Calculated properties

Calculations on gaseous Cr(C9H12O3)(CO)3 (C9H12O3 has SMILES COc1cc(OC)cc(OC)c1) (from the crystal with space group R3c, 2 formula units per primitive cell) with rev-vdW-DF2 yield an electric dipole moment of 6.13 D, a lowest harmonic frequency ω_min of 34 cm-1 and an average Cr–C bond length of 2.102 angstrom.

With ωB97X-D3(BJ), we obtain for gaseous Rh(CH3)3 an electric dipole moment of 1.23 D.

With ωB97M-V without VV10//ωB97X-D3(BJ), we obtain for gaseous Ru(PF3)5 (name: pentakis(trifluorophosphine)ruthenium) an electric dipole moment of 0.02 D.

Calculations on gaseous Re(C5H4I)(CO)3 (C5H4I has SMILES Ic1cc[cH-]c1) (from the P212121 polymorph, 4 formula units per primitive cell) with rev-vdW-DF2 yield an electric dipole moment of 4.70 D and an average Re–C bond length of 2.171 angstrom.